Q: What does r2SCAN give for Zr4Fe7Si6 (Im-3m)?
A: The Bader volume averaged over Zr sites is 13.1 Å3, the Bader volume averaged over Fe sites is 12.9 Å3 and the Bader volume averaged over Si sites is 16.4 Å3.

Task: estimate the r²SCAN with spin–orbit coupling result for LuOCl (R-3m).
Answer: r2SCAN band gap with spin-orbit coupling 4.92 eV

Q: What does HSE06 give for Tm2Te4O11 (C2/c) (remark: 4f levels left out)?
A: The calculated bandgap is 4.62 eV.

Task: estimate the r2SCAN result for Sc3Zr2Sb3 (P6_3/mcm).
Answer: elastic stiffness C11 167 GPa, elastic stiffness C12 76.5 GPa, elastic stiffness C13 42.3 GPa, elastic stiffness C33 185 GPa and elastic stiffness C44 46.1 GPa

Q: What does r2SCAN give for SrMn2Si2 (I4/mmm)?
A: The net magnetic moment μ is 0.00 μB/atom.

Q: What does r2SCAN give for cubic CdO2 (Pa-3)?
A: The K/μ is 3.21, the longitudinal speed of sound is 5.29 km s⁻¹, the transverse elastic wave velocity vt is 2.48 km s⁻¹, the average sound speed v_avg is 2.79 km s⁻¹, the θ_Debye is 358 K and the minimal lattice thermal conductivity (k_min) is 1.1 W m-1 K-1.

Q: What does r²SCAN+rVV10 shifted to the HSE06 gap give for Cs6SrBr8 (R-3)?
A: The static refractive index n(0) is 1.66, the clamped-ion dielectric permittivity ε(∞) is 2.76, the refractive index n (λ = 589 nm) is 1.69, the long-wavelength Δn is 0.000, the birefringence value (Δn) at λ = 589 nm is 0.001 and the Abbe's number is 38.

Q: What does r²SCAN+rVV10 shifted to the HSE06 gap give for Cs2Rb5O2Cl3 (I4/mmm)?
A: The calculated offset of the absorption onset above the band gap is 0.27 eV, the E_onset (direct absorption, α = 10/μm) is 5.67 eV, the direct absorption coefficient at 589 nm is 0.44 per μm and the ideal solar cell efficiency η (thickness L = 0.5 μm, direct absorption) is 13.7 %.

Task: estimate the r2SCAN result for Sc2AgGa2 (C2/m).
Answer: width of the hyperbolic region 0.00 eV and average interband ε₂ between 800 and 2500 nm 38

Q: What does r²SCAN+rVV10 give for C16H8F6O6S2 (P-1)?
A: The per-atom electron population of the occupied S(3p) states is 1.3, the centre of gravity of the occupied S 3p states with respect to the top of the valence band is -8.24 eV, the per-atom electron population of the occupied F(2p) states is 4.9 and the centre of gravity of the occupied F 2p states with respect to the top of the valence band is -7.59 eV.

Q: What does r²SCAN+rVV10 give for Na3Br2Cl (Immm)?
A: The nearest-neighbour bond length d(Na–Cl) is 2.82 angstrom and the nearest-neighbour bond length d(Na–Br) is 2.90 angstrom.

Task: estimate the r2SCAN result for LaMg2Ge2 (P4/mmm).
Answer: DOS(EF) 0.32 per eV per atom

Task: estimate the r²SCAN+rVV10 result for Ba8As5Te (I-4).
Answer: elastic stiffness C16 1.3 GPa

Q: What does r²SCAN+rVV10 shifted to the HSE06 gap give for ordered NaBr0.8Cl0.2 (Immm)?
A: The static refractive index n(0) is 1.67, the clamped-ion dielectric permittivity ε(∞) is 2.80, the refractive index n (λ = 589 nm) is 1.70, the long-wavelength Δn is 0.001, the birefringence value (Δn) at λ = 589 nm is 0.001 and the Abbe's number is 39.

Q: What does r2SCAN give for RuPdAl2 (Fm-3m)?
A: The unscreened Drude ħω_p is 4.91 eV, the lowest plasmon energy ħω_pl is 19.91 eV, the localized surface plasmon resonance quality factor −ε1/ε2 at 633 nm is 0.15, the solar absorptivity of the opaque material is 45 %, the visible light transmittance of a 10 nm film is 35 % and the average interband ε₂ between 800 and 2500 nm is 26.

Q: What does r2SCAN give for Mg2Pd2Al3 (C2/m)?
A: The product of resistivity and electron mean free path along the least favourable axis is 23.5 ×10⁻¹⁶ Ω m².

Q: What does r2SCAN give for ZrCoIn (P-62m)?
A: The interband contribution to ε2 at 3 eV is 19 and the interband contribution to ε2 at 5 eV is 9.2.

Task: estimate the r²SCAN+rVV10 result for Li2Cu2HfTe4 (C2/m).
Answer: DOS(EF) 0.10 per eV per atom

Task: estimate the r2SCAN result for SrNiAuP (P4/nmm).
Answer: width of the hyperbolic region 0.00 eV and average interband ε₂ between 800 and 2500 nm 31

Q: What does HSE06 give for Ba3ScHf2O9 (P-3m1)?
A: The highest O on-site moment magnitude within atom-centered spheres is 0.15 Bohr magnetons.

Q: What does r2SCAN give for Hf6N (P-31m)?
A: The K0 is 133 GPa.

Task: estimate the r²SCAN+rVV10 result for Bi3SbS6 (Cmc2_1).
Answer: nearest-neighbour bond length d(Sb–S) 2.48 angstrom and nearest-neighbour bond length d(Bi–S) 2.63 angstrom

Task: estimate the r2SCAN result for Mg14ZnSi (P-6m2).
Answer: zinc electric field gradient (Vzz) -0.22 ×10²¹ V/m², (Vxx − Vyy)/Vzz at the Zn site 0.00, Zn quadrupolar coupling magnitude 0.640 MHz, highest Zn NQR frequency 0.192 MHz, silicon electric field gradient (Vzz) 0.80 ×10²¹ V/m² and (Vxx − Vyy)/Vzz at the Si site 0.00

Task: estimate the r2SCAN result for TiTa (P2_1/m).
Answer: elastic stiffness C11 248 GPa, elastic stiffness C12 110 GPa, elastic stiffness C13 110 GPa, elastic stiffness C22 211 GPa, elastic stiffness C23 106 GPa and elastic stiffness C33 212 GPa

Task: estimate the r2SCAN result for La2ScSi2 (Immm).
Answer: dNN(Si–Si) 2.54 angstrom, nearest-neighbour bond length d(Sc–Si) 2.81 angstrom and nearest-neighbour bond length d(La–Si) 3.20 angstrom

Task: estimate the r²SCAN+rVV10 result for C10H16Cl2Si2 (P21/c).
Answer: Bader volume averaged over Si sites 4.6 Å3, Bader volume averaged over C sites 13.2 Å3, Bader volume averaged over H sites 6.9 Å3 and Bader volume averaged over Cl sites 36.4 Å3

Q: What does r2SCAN give for Cu3GeSe3S (Cm)?
A: The absorption cross section per unit volume of a small sphere in water from 400 to 700 nm is 11 μm²/μm³ and the absorption cross section per unit volume of a small sphere in water from 700 to 1350 nm is 13 μm²/μm³.

Q: What does r2SCAN give for Ir-193 Mossbauer data on WIr3 (Pmmn)?
A: The average isomer shift relative to Ir metal is 0.39 mm/s.

Task: estimate the r²SCAN+rVV10 result for CdSn2As2 (R-3m).
Answer: shear modulus 26.5 GPa, modulus of elasticity 69.2 GPa, negative ratio of transverse to axial strain 0.30, density ρ 6.85 g/cm3, bulk modulus 58.1 GPa and universal anisotropy 0.31

Q: What does r²SCAN+rVV10 give for In6SnBi2 (C2/m)?
A: The product of resistivity and electron mean free path along the least favourable axis is 17.0 ×10⁻¹⁶ Ω m².

Q: What does HSE06 give for Sr4AsSe2Cl (I4/mmm)?
A: The calculated Eg^dir is 1.91 eV and the calculated band gap including spin-orbit coupling is 1.85 eV.

Task: estimate the r2SCAN result for Ba2Pd4GaSn (P-3m1).
Answer: product of resistivity and electron mean free path along the least favourable axis 252 ×10⁻¹⁶ Ω m²